Calculations on the aqueous cleavage of the Si-B bond of Si(OH)3-BH3⁻ (a cluster model of boron-doped silicon) by HF (1 M etchant, +3 explicit H2O, direct reaction, no adduct formed) with r²SCAN-D4/SMD//B3LYP-D4 (remark: this method missed its lab check) yield a Gibbs energy of the reactant complex relative to the separated reactants (25 °C) of 6.4 kJ/mol, a Gibbs energy of the first transition state relative to the separated reactants (H transfer, 25 °C) of 58.5 kJ/mol, a Gibbs energy of the intermediate relative to the separated reactants (with the bond whole, 25 °C) of -1.5 kJ/mol, a Gibbs energy of the second transition state relative to the separated reactants (Si-F forms and Si-B breaks, 25 °C) of 27.5 kJ/mol and a Gibbs energy of the product complex relative to the separated reactants (25 °C) of -113.2 kJ/mol.
Calculations on the aqueous cleavage of the Si-O bond of Si(CH3)-O at a corner of the cage Si4O6, whose other corners bear H (a cluster model of a low-k organosilicate) by acid hydrolysis with H3O⁺ (1 M etchant, +3 explicit H2O, direct reaction, no adduct formed) with ωB97M-V/SMD//B3LYP-D4 (remark: this method missed its lab check; probably too high, as the hydronium must stay beside the bond) yield a Gibbs energy of the reactant complex relative to the separated reactants (25 °C) of 36.7 kJ/mol, a Gibbs energy of the transition state relative to the separated reactants (Si-O forms, Si-O breaks and 2 H transfers, 25 °C) of 78.9 kJ/mol and a Gibbs energy of the product complex relative to the separated reactants (25 °C) of -14.0 kJ/mol.
Calculations on Si-Si bond oxidation by H2O2 in water (silicon cluster model SiH2(OH)-Si(OH)3) (3 extra explicit H2O, [etchant] = 1 M, multistep oxidation pathway) with DLPNO-CCSD(T)/CBS//B3LYP-D4 plus ωB97M-V/SMD solvation (remark: this method missed its lab check) yield a Gibbs energy of the reactant complex relative to the separated reactants (25 °C) of 19.4 kJ/mol, a Gibbs energy of the intermediate relative to the separated reactants (adduct, 25 °C) of 91.6 kJ/mol, a Gibbs energy of the second transition state relative to the separated reactants (Si-O forms, Si-Si breaks, O-O breaks and H transfer, 25 °C) of 94.0 kJ/mol and a Gibbs energy of the product complex relative to the separated reactants (25 °C) of -581.8 kJ/mol.
With ωB97M-V/C-PCM//B3LYP-D4, we obtain for P–O bond cleavage in PO(OH)2-OSi(OH)3 (a cluster model of phosphosilicate glass) by HF2⁻ in aqueous solution (3 additional explicit H₂O, etchant at 1 mol L⁻¹, associative reaction path) (remark: this method missed its lab check) a Gibbs energy of the reactant complex relative to the separated reactants (25 °C) of -25.7 kJ/mol, a Gibbs energy of the first transition state relative to the separated reactants (P-F forms and H transfer, 25 °C) of 76.1 kJ/mol, a Gibbs energy of the intermediate relative to the separated reactants (adduct, 25 °C) of 57.7 kJ/mol, a Gibbs energy of the second transition state relative to the separated reactants (P-O breaks and 3 H transfers, 25 °C) of 77.3 kJ/mol and a Gibbs energy of the product complex relative to the separated reactants (25 °C) of -10.7 kJ/mol.
Calculations on the aqueous cleavage of the Ge-Ge bond of GeH2(GeH3)-GeH3 (a cluster model of germanium) by two HF (microsolvated by 3 additional H2O, c(preassociated etchant) = 1 mol/L, direct path without an adduct) with ωB97M-V/SMD//B3LYP-D4 (remark: this method missed its lab check) yield a Gibbs energy of the reactant complex relative to the separated reactants (25 °C) of 31.4 kJ/mol, a Gibbs energy of the transition state relative to the separated reactants (Ge-F forms, Ge-Ge breaks and 5 H transfers, 25 °C) of 163.2 kJ/mol and a Gibbs energy of the product complex relative to the separated reactants (25 °C) of 33.1 kJ/mol.
Calculations on the aqueous cleavage of the Si-O bond of SiF2-O in the ring SiF2O(SiH2O)4 (a cluster model of SiO2) by water (helped by H3PO4) (3 additional explicit H₂O, etchant at 1 mol L⁻¹, associative reaction path) with r²SCAN-D4/SMD//B3LYP-D4 (remark: this method missed its lab check) yield a Gibbs energy of the reactant complex relative to the separated reactants (25 °C) of 21.3 kJ/mol, a Gibbs energy of the first transition state relative to the separated reactants (Si-O forms and H transfer, 25 °C) of 43.8 kJ/mol, a Gibbs energy of the first intermediate relative to the separated reactants (adduct, 25 °C) of 37.6 kJ/mol, a Gibbs energy of the second intermediate relative to the separated reactants (adduct, 25 °C) of 39.9 kJ/mol, a Gibbs energy of the third transition state relative to the separated reactants (Si-O breaks, 25 °C) of 51.5 kJ/mol and a Gibbs energy of the product complex relative to the separated reactants (25 °C) of 14.3 kJ/mol.
With DLPNO-CCSD(T)/CBS//B3LYP-D4 plus ωB97M-V/SMD solvation, we obtain for aqueous-phase Ge–Cl scission of Ge(OH)3-Cl by HF (3 additional explicit H₂O, etchant at 1 mol L⁻¹, associative reaction path) (remark: this method missed its lab check) a Gibbs energy of the reactant complex relative to the separated reactants (25 °C) of 22.1 kJ/mol, a Gibbs energy of the first transition state relative to the separated reactants (Ge-F forms and H transfer, 25 °C) of 45.8 kJ/mol, a Gibbs energy of the first intermediate relative to the separated reactants (adduct, 25 °C) of 23.7 kJ/mol, a Gibbs energy of the second transition state relative to the separated reactants (H transfer, 25 °C) of 30.2 kJ/mol, a Gibbs energy of the second intermediate relative to the separated reactants (adduct, 25 °C) of 19.6 kJ/mol and a Gibbs energy of the product complex relative to the separated reactants (25 °C) of 21.9 kJ/mol.
With r²SCAN-D4/SMD//B3LYP-D4, we obtain for HF attack on SiH3-OH in water with cleavage of the Si-O bond (3 additional explicit H₂O, etchant at 1 mol L⁻¹, associative reaction path) (remark: this method missed its lab check) a Gibbs energy of the reactant complex relative to the separated reactants (25 °C) of 13.2 kJ/mol, a Gibbs energy of the first intermediate relative to the separated reactants (adduct, 25 °C) of 44.5 kJ/mol, a Gibbs energy of the second intermediate relative to the separated reactants (adduct, 25 °C) of 11.9 kJ/mol and a Gibbs energy of the product complex relative to the separated reactants (25 °C) of 10.7 kJ/mol.
With ωB97M-V/C-PCM//B3LYP-D4, we obtain for the aqueous cleavage of the Si-O bond of SiF3-OGe(OH)3 (a cluster model of SiGe's oxide) by water (helped by H3PO4) (3 further explicit waters, etchant at 1 mol/L, associative path) (remark: this method missed its lab check) a Gibbs energy of the reactant complex relative to the separated reactants (25 °C) of 39.8 kJ/mol, a Gibbs energy of the first transition state relative to the separated reactants (Si-O forms, 25 °C) of 44.8 kJ/mol, a Gibbs energy of the first intermediate relative to the separated reactants (adduct, 25 °C) of 10.0 kJ/mol, a Gibbs energy of the second transition state relative to the separated reactants (Si-O forms, 25 °C) of 39.7 kJ/mol, a Gibbs energy of the second intermediate relative to the separated reactants (adduct, 25 °C) of 30.7 kJ/mol and a Gibbs energy of the third transition state relative to the separated reactants (Si-O breaks and H transfer, 25 °C) of 41.9 kJ/mol.
Calculations on the aqueous cleavage of the Si-O bond of Si(OH)3-OSiH3 (a cluster model of SiO2) by NH2OH (by its O) (3 further explicit waters, etchant at 1 mol/L, associative path) with ωB97M-V/C-PCM//B3LYP-D4 (remark: this method missed its lab check) yield a Gibbs energy of the reactant complex relative to the separated reactants (25 °C) of 14.3 kJ/mol, a Gibbs energy of the first transition state relative to the separated reactants (Si-O forms, 25 °C) of 48.2 kJ/mol, a Gibbs energy of the first intermediate relative to the separated reactants (adduct, 25 °C) of 40.2 kJ/mol, a Gibbs energy of the second intermediate relative to the separated reactants (adduct, 25 °C) of 87.4 kJ/mol and a Gibbs energy of the product complex relative to the separated reactants (25 °C) of 43.5 kJ/mol.
Calculations on the aqueous cleavage of the In-N bond of [In(OH)3-NH2]⁻ (a cluster model of InN in an alkali) by water (neat H₂O, hydrolytic route, 3 added explicit H₂O) with r²SCAN-D4/SMD//B3LYP-D4 (remark: this method missed its lab check; includes the metal's uptake of water; the metal may hold too few waters) yield a Gibbs energy of the reactant complex relative to the separated reactants (25 °C) of -71.8 kJ/mol, a Gibbs energy of the transition state relative to the separated reactants (In-N breaks, 25 °C) of -39.9 kJ/mol and a Gibbs energy of the product complex relative to the separated reactants (25 °C) of -45.7 kJ/mol.
Calculations on the aqueous oxidation of the Ge-Si bond of Ge(GeH3)2(OH)-SiH3 (a cluster model of SiGe) by H2O2 (3 further explicit waters, etchant at 1 mol/L, multistep oxidation) with PBE0-D3(BJ)/SMD//B3LYP-D4 (remark: this method missed its lab check) yield a Gibbs energy of the reactant complex relative to the separated reactants (25 °C) of 16.7 kJ/mol, a Gibbs energy of the first transition state relative to the separated reactants (Si-O forms and 2 H transfers, 25 °C) of 73.8 kJ/mol, a Gibbs energy of the intermediate relative to the separated reactants (with the bond whole, 25 °C) of 56.2 kJ/mol, a Gibbs energy of the second transition state relative to the separated reactants (Ge-O forms, Ge-Si breaks, O-O breaks and 2 H transfers, 25 °C) of 86.2 kJ/mol and a Gibbs energy of the product complex relative to the separated reactants (25 °C) of -410.9 kJ/mol.
With PBE0-D3(BJ)/SMD//B3LYP-D4, we obtain for acid hydrolysis of the Si–O bond in the SiO2 cluster model Si(OH)3-OSi(OH)3 by aqueous H3O⁺ (2 additional explicit H₂O, etchant at 1 mol L⁻¹, associative reaction path) (remark: this method missed its lab check; probably too high, as the hydronium must stay beside the bond) a Gibbs energy of the reactant complex relative to the separated reactants (25 °C) of 11.2 kJ/mol, a Gibbs energy of the intermediate relative to the separated reactants (adduct, 25 °C) of 81.9 kJ/mol, a Gibbs energy of the second transition state relative to the separated reactants (Si-O breaks and H transfer, 25 °C) of 85.4 kJ/mol and a Gibbs energy of the product complex relative to the separated reactants (25 °C) of 33.7 kJ/mol.
With PBE0-D3(BJ)/SMD//B3LYP-D4, we obtain for the Si(NH2)2F-N(SiH3)2 + H3PO4 reaction in water (Si–N bond breaking, silicon nitride cluster model) (3 additional explicit H₂O, etchant at 1 mol L⁻¹, associative reaction path) (remark: this method missed its lab check) a Gibbs energy of the reactant complex relative to the separated reactants (25 °C) of 4.0 kJ/mol, a Gibbs energy of the first transition state relative to the separated reactants (Si-O forms, 25 °C) of 21.5 kJ/mol, a Gibbs energy of the first intermediate relative to the separated reactants (adduct, 25 °C) of -18.2 kJ/mol, a Gibbs energy of the second transition state relative to the separated reactants (2 H transfers, 25 °C) of -8.1 kJ/mol, a Gibbs energy of the second intermediate relative to the separated reactants (adduct, 25 °C) of -44.9 kJ/mol and a Gibbs energy of the third transition state relative to the separated reactants (Si-O forms, 25 °C) of -35.9 kJ/mol.
Calculations on aqueous Si–N bond cleavage in Si(NHSiH3)3-NH2 (Si3N4 cluster model) by H2O with the assistance of H3PO4 (3 additional explicit H₂O, etchant at 1 mol L⁻¹, associative reaction path) with PBE0-D3(BJ)/SMD//B3LYP-D4 (remark: this method missed its lab check) yield a Gibbs energy of the reactant complex relative to the separated reactants (25 °C) of -12.6 kJ/mol, a Gibbs energy of the first transition state relative to the separated reactants (Si-O forms, 25 °C) of 27.9 kJ/mol, a Gibbs energy of the first intermediate relative to the separated reactants (adduct, 25 °C) of -20.4 kJ/mol, a Gibbs energy of the second transition state relative to the separated reactants (2 H transfers, 25 °C) of -0.4 kJ/mol, a Gibbs energy of the second intermediate relative to the separated reactants (adduct, 25 °C) of -30.0 kJ/mol and a Gibbs energy of the third transition state relative to the separated reactants (Si-O forms, 25 °C) of 20.0 kJ/mol.
Calculations on the aqueous cleavage of the Si-O bond of Si(OH)2-O in the ring Si(OH)2O(Si(OH)2O) (a cluster model of strained SiO2) by HF (3 further explicit waters, etchant at 1 mol/L, associative path) with PBE0-D3(BJ)/SMD//B3LYP-D4 (remark: this method missed its lab check) yield a Gibbs energy of the reactant complex relative to the separated reactants (25 °C) of 4.6 kJ/mol, a Gibbs energy of the first transition state relative to the separated reactants (Si-F forms and H transfer, 25 °C) of 25.1 kJ/mol, a Gibbs energy of the intermediate relative to the separated reactants (adduct, 25 °C) of -20.0 kJ/mol and a Gibbs energy of the product complex relative to the separated reactants (25 °C) of -93.0 kJ/mol.
With ωB97M-V/SMD//B3LYP-D4, we obtain for the oxidation of the germanium model compound Ge(GeH3)F2–GeH3 at its Ge–Ge bond with AcOOH in water (3 extra explicit H2O, [etchant] = 1 M, multistep oxidation pathway) (remark: this method missed its lab check) a Gibbs energy of the reactant complex relative to the separated reactants (25 °C) of 20.8 kJ/mol, a Gibbs energy of the intermediate relative to the separated reactants (adduct, 25 °C) of 43.8 kJ/mol, a Gibbs energy of the second transition state relative to the separated reactants (Ge-O forms, Ge-Ge breaks and O-O breaks, 25 °C) of 112.6 kJ/mol and a Gibbs energy of the product complex relative to the separated reactants (25 °C) of -358.8 kJ/mol.
Calculations on the aqueous-phase reaction of HF with SiH2(OH)-SiF3 (Si cluster model) that breaks the Si-Si bond (3 additional explicit H₂O, etchant at 1 mol L⁻¹, associative reaction path) with LC-ωPBE-D3(BJ)/SMD//B3LYP-D4 (remark: this method missed its lab check) yield a Gibbs energy of the reactant complex relative to the separated reactants (25 °C) of 21.1 kJ/mol, a Gibbs energy of the first transition state relative to the separated reactants (Si-F forms and 2 H transfers, 25 °C) of 31.9 kJ/mol, a Gibbs energy of the first intermediate relative to the separated reactants (adduct, 25 °C) of 24.4 kJ/mol, a Gibbs energy of the second transition state relative to the separated reactants (Si-Si breaks, 25 °C) of 51.9 kJ/mol, a Gibbs energy of the second intermediate relative to the separated reactants (with the bond broken and a new group on the center, 25 °C) of 47.2 kJ/mol and a Gibbs energy of the third transition state relative to the separated reactants (Si-O forms and H transfer, 25 °C) of 32.5 kJ/mol.
Calculations on the aqueous reaction of OH⁻ and N(CH3)4⁺ with Si(NH2)3-NH2 (a model cluster for Si3N4) that breaks the Si–N bond (associative reaction path, 1 M etchant as a preformed complex, 3 added explicit waters) with PBE0-D3(BJ)/SMD//B3LYP-D4 (remark: this method missed its lab check) yield a Gibbs energy of the reactant complex relative to the separated reactants (25 °C) of 19.8 kJ/mol, a Gibbs energy of the first transition state relative to the separated reactants (Si-O forms, 25 °C) of 68.1 kJ/mol, a Gibbs energy of the first intermediate relative to the separated reactants (adduct, 25 °C) of 42.5 kJ/mol, a Gibbs energy of the second intermediate relative to the separated reactants (adduct, 25 °C) of 17.5 kJ/mol, a Gibbs energy of the third transition state relative to the separated reactants (Si-N breaks, 25 °C) of 18.4 kJ/mol and a Gibbs energy of the product complex relative to the separated reactants (25 °C) of -39.6 kJ/mol.
With r²SCAN-D4/SMD//B3LYP-D4, we obtain for the aqueous oxidation of the Si-Ge bond of SiH-Ge at a corner of a ten-atom cage cut from silicon and capped with H, as on a (111) face, with Si elsewhere (a cluster model of SiGe) by H2O2 (3 extra explicit H2O, [etchant] = 1 M, multistep oxidation pathway) (remark: this method missed its lab check) a Gibbs energy of the reactant complex relative to the separated reactants (25 °C) of 28.9 kJ/mol, a Gibbs energy of the intermediate relative to the separated reactants (adduct, 25 °C) of 83.7 kJ/mol, a Gibbs energy of the second transition state relative to the separated reactants (Ge-O forms, Si-Ge breaks, O-O breaks and H transfer, 25 °C) of 90.7 kJ/mol and a Gibbs energy of the product complex relative to the separated reactants (25 °C) of -366.9 kJ/mol.
With ωB97M-V/SMD//B3LYP-D4, we obtain for aqueous Si–N bond cleavage in Si(NH2)2F-NHSiH3 (Si3N4 cluster model) by H2O with the assistance of H3PO4 (3 additional explicit H₂O, etchant at 1 mol L⁻¹, associative reaction path) (remark: this method missed its lab check) a Gibbs energy of the reactant complex relative to the separated reactants (25 °C) of 15.0 kJ/mol, a Gibbs energy of the first transition state relative to the separated reactants (Si-O forms, 25 °C) of 23.6 kJ/mol, a Gibbs energy of the first intermediate relative to the separated reactants (adduct, 25 °C) of -17.5 kJ/mol, a Gibbs energy of the second transition state relative to the separated reactants (2 H transfers, 25 °C) of -2.8 kJ/mol, a Gibbs energy of the second intermediate relative to the separated reactants (adduct, 25 °C) of -58.1 kJ/mol and a Gibbs energy of the third transition state relative to the separated reactants (Si-O forms, 25 °C) of -34.6 kJ/mol.
With ωB97M-V/SMD//B3LYP-D4, we obtain for the aqueous cleavage of the Si-N bond of Si(NHSiH3)3-NH2 (a cluster model of silicon nitride) by H2SO4 (3 further explicit waters, etchant at 1 mol/L, its parts already together, associative path) (remark: this method missed its lab check) a Gibbs energy of the reactant complex relative to the separated reactants (25 °C) of -32.6 kJ/mol, a Gibbs energy of the first intermediate relative to the separated reactants (adduct, 25 °C) of -8.7 kJ/mol, a Gibbs energy of the second transition state relative to the separated reactants (2 H transfers, 25 °C) of -1.5 kJ/mol, a Gibbs energy of the second intermediate relative to the separated reactants (adduct, 25 °C) of -41.9 kJ/mol, a Gibbs energy of the third transition state relative to the separated reactants (Si-N breaks, 25 °C) of -17.7 kJ/mol and a Gibbs energy of the product complex relative to the separated reactants (25 °C) of -90.6 kJ/mol.
Calculations on the aqueous cleavage of the Ti-N bond of Ti(OOH)(OH)2-NHTi(OH)3 (a cluster model of titanium nitride in peroxide) by HF with H3O⁺ (microsolvated by 3 additional H2O, c(preassociated etchant) = 1 mol/L, entering ligand first adds to the metal center) with ωB97M-V/C-PCM//B3LYP-D4 (remark: this method missed its lab check; includes the metal's uptake of water; the metal may hold too few waters; forms with a further bridge, which can be much lower, were left out) yield a Gibbs energy of the reactant complex relative to the separated reactants (25 °C) of -3.6 kJ/mol, a Gibbs energy of the first transition state relative to the separated reactants (Ti-F forms and H transfer, 25 °C) of -10.7 kJ/mol, a Gibbs energy of the intermediate relative to the separated reactants (with the bond whole and a new group other than water on the metal, 25 °C) of -56.9 kJ/mol and a Gibbs energy of the product complex relative to the separated reactants (25 °C) of -96.0 kJ/mol.
With PBE0-D3(BJ)/SMD//B3LYP-D4, we obtain for the aqueous cleavage of the Ge-O bond of GeCl3-OGeH3 (a cluster model of GeO2) by H2O2 (keeping its O-O bond) (3 further explicit waters, etchant at 1 mol/L, associative path) (remark: this method missed its lab check) a Gibbs energy of the reactant complex relative to the separated reactants (25 °C) of 29.8 kJ/mol, a Gibbs energy of the first transition state relative to the separated reactants (Ge-O forms, 25 °C) of 50.9 kJ/mol, a Gibbs energy of the first intermediate relative to the separated reactants (adduct, 25 °C) of 32.8 kJ/mol, a Gibbs energy of the second transition state relative to the separated reactants (H transfer, 25 °C) of 44.4 kJ/mol, a Gibbs energy of the second intermediate relative to the separated reactants (adduct, 25 °C) of 38.2 kJ/mol and a Gibbs energy of the third transition state relative to the separated reactants (H transfer, 25 °C) of 44.8 kJ/mol.
With DLPNO-CCSD(T)/CBS//B3LYP-D4 plus ωB97M-V/SMD solvation, we obtain for aq. H2O2 oxidation of GeH2(SiH3)-SiH3 (Ge-Si bond, SiGe cluster model) (3 extra explicit H2O, [etchant] = 1 M, multistep oxidation pathway) (remark: this method missed its lab check) a Gibbs energy of the reactant complex relative to the separated reactants (25 °C) of 32.1 kJ/mol, a Gibbs energy of the intermediate relative to the separated reactants (with the bond whole, 25 °C) of 118.3 kJ/mol, a Gibbs energy of the second transition state relative to the separated reactants (Ge-O forms, Ge-Si breaks, O-O breaks and 2 H transfers, 25 °C) of 133.8 kJ/mol and a Gibbs energy of the product complex relative to the separated reactants (25 °C) of -399.9 kJ/mol.
Calculations on the aqueous cleavage of the In-O bond of In(OH)2(H2O)-OZn(OH)(H2O)2 (a cluster model of an oxide of In, Ga, Zn or Sn, such as IGZO or ITO) by H2O2 (keeping its O-O bond) (microsolvated by 3 extra waters, 1 mol/L etchant, metal binds the entering ligand first) with ωB97M-V/SMD//B3LYP-D4 (remark: this method missed its lab check; includes the metal's uptake of water; the metal may hold too few waters; forms with a further bridge, which can be much lower, were left out) yield a Gibbs energy of the reactant complex relative to the separated reactants (25 °C) of -0.1 kJ/mol, a Gibbs energy of the first transition state relative to the separated reactants (In-O forms, 25 °C) of 10.5 kJ/mol, a Gibbs energy of the first intermediate relative to the separated reactants (with the bond whole and a new group other than water on the metal, 25 °C) of 1.8 kJ/mol, a Gibbs energy of the second transition state relative to the separated reactants (H transfer, 25 °C) of 2.3 kJ/mol, a Gibbs energy of the second intermediate relative to the separated reactants (with the bond whole and a new group other than water on the metal, 25 °C) of -5.4 kJ/mol and a Gibbs energy of the third transition state relative to the separated reactants (H transfer, 25 °C) of 26.7 kJ/mol.
Calculations on HF-induced Si–O bond rupture in aqueous solution for the borosilicate glass model Si(OH)3-OB(OH)2 (3 additional explicit H₂O, etchant at 1 mol L⁻¹, associative reaction path) with DLPNO-CCSD(T)/CBS//B3LYP-D4 plus ωB97M-V/SMD solvation (remark: this method missed its lab check) yield a Gibbs energy of the reactant complex relative to the separated reactants (25 °C) of 15.8 kJ/mol, a Gibbs energy of the first transition state relative to the separated reactants (Si-F forms, 25 °C) of 74.4 kJ/mol, a Gibbs energy of the first intermediate relative to the separated reactants (adduct, 25 °C) of 35.8 kJ/mol, a Gibbs energy of the second intermediate relative to the separated reactants (adduct, 25 °C) of 33.5 kJ/mol and a Gibbs energy of the product complex relative to the separated reactants (25 °C) of -5.0 kJ/mol.
With ωB97M-V/SMD//B3LYP-D4, we obtain for Al–N bond breaking mediated by two HF in the AlN model compound Al(OH)2(H2O)-NHAl(OH)2(H2O) in water (microsolvated by 3 additional H2O, c(preassociated etchant) = 1 mol/L, entering ligand first adds to the metal center) (remark: this method missed its lab check; includes the metal's uptake of water; the metal may hold too few waters; forms with a further bridge, which can be much lower, were left out) a Gibbs energy of the reactant complex relative to the separated reactants (25 °C) of -17.1 kJ/mol, a Gibbs energy of the first transition state relative to the separated reactants (Al-F forms and H transfer, 25 °C) of 6.5 kJ/mol, a Gibbs energy of the first intermediate relative to the separated reactants (with the bond whole and a new group other than water on the metal, 25 °C) of -55.0 kJ/mol, a Gibbs energy of the second transition state relative to the separated reactants (Al-F forms, 25 °C) of -23.7 kJ/mol, a Gibbs energy of the second intermediate relative to the separated reactants (with the bond whole and a new group other than water on the metal, 25 °C) of -101.5 kJ/mol and a Gibbs energy of the product complex relative to the separated reactants (25 °C) of -128.2 kJ/mol.
Calculations on the aqueous cleavage of the Si-N bond of Si(NH2)2(OH)-NHSiH3 (a cluster model of silicon nitride) by water (helped by HF) (3 further explicit waters, etchant at 1 mol/L, associative path) with PBE0-D3(BJ)/SMD//B3LYP-D4 (remark: this method missed its lab check) yield a Gibbs energy of the reactant complex relative to the separated reactants (25 °C) of -7.8 kJ/mol, a Gibbs energy of the first transition state relative to the separated reactants (Si-O forms, 25 °C) of 20.2 kJ/mol, a Gibbs energy of the first intermediate relative to the separated reactants (adduct, 25 °C) of 2.2 kJ/mol, a Gibbs energy of the second intermediate relative to the separated reactants (adduct, 25 °C) of -8.5 kJ/mol, a Gibbs energy of the third transition state relative to the separated reactants (2 H transfers, 25 °C) of 13.0 kJ/mol and a Gibbs energy of the third intermediate relative to the separated reactants (adduct, 25 °C) of -30.7 kJ/mol.
Calculations on the aqueous cleavage of the Zr-O bond of Zr(OH)3-OZr(OH)3 (a cluster model of ZrO2) by water (3 further explicit waters, in pure water, hydrolysis) with LC-ωPBE-D3(BJ)/SMD//B3LYP-D4 (remark: this method missed its lab check; includes the metal's uptake of water; the metal may hold too few waters; forms with a further bridge, which can be much lower, were left out) yield a Gibbs energy of the reactant complex relative to the separated reactants (25 °C) of -64.7 kJ/mol, a Gibbs energy of the transition state relative to the separated reactants (Zr-O breaks, 25 °C) of -10.5 kJ/mol and a Gibbs energy of the product complex relative to the separated reactants (25 °C) of -14.5 kJ/mol.
Calculations on the aqueous cleavage of the Si-O bond of Si(OH)3-OPO(OH)2 (a cluster model of phosphosilicate glass) by water (helped by H3PO4) (3 additional explicit H₂O, etchant at 1 mol L⁻¹, associative reaction path) with LC-ωPBE-D3(BJ)/SMD//B3LYP-D4 (remark: this method missed its lab check) yield a Gibbs energy of the reactant complex relative to the separated reactants (25 °C) of -13.1 kJ/mol, a Gibbs energy of the first transition state relative to the separated reactants (Si-O forms, 25 °C) of 34.1 kJ/mol, a Gibbs energy of the first intermediate relative to the separated reactants (adduct, 25 °C) of 16.6 kJ/mol, a Gibbs energy of the second intermediate relative to the separated reactants (adduct, 25 °C) of 26.4 kJ/mol, a Gibbs energy of the third transition state relative to the separated reactants (Si-O breaks, 25 °C) of 31.3 kJ/mol and a Gibbs energy of the product complex relative to the separated reactants (25 °C) of 1.0 kJ/mol.
Calculations on the aqueous cleavage of the Si-Si bond of SiH(SiH3)2-SiH3 (a cluster model of silicon) by water (helped by NH3) (3 further explicit waters, etchant at 1 mol/L, associative path) with PBE0-D3(BJ)/SMD//B3LYP-D4 (remark: this method missed its lab check) yield a Gibbs energy of the reactant complex relative to the separated reactants (25 °C) of 29.4 kJ/mol, a Gibbs energy of the first transition state relative to the separated reactants (Si-O forms, 25 °C) of 82.0 kJ/mol, a Gibbs energy of the first intermediate relative to the separated reactants (adduct, 25 °C) of 69.5 kJ/mol, a Gibbs energy of the second transition state relative to the separated reactants (Si-Si breaks, 25 °C) of 100.0 kJ/mol, a Gibbs energy of the second intermediate relative to the separated reactants (with the bond broken and a new group on the center, 25 °C) of 84.2 kJ/mol and a Gibbs energy of the third transition state relative to the separated reactants (H transfer, 25 °C) of 84.9 kJ/mol.